Calculations on ZnGaAsS in R3m with r2SCAN+rVV10 yield an E_f of -0.67 eV atom⁻¹.

Calculations on Ge3Te4 in R-3m with r2SCAN+D4 yield an E_f of -0.02 eV atom⁻¹.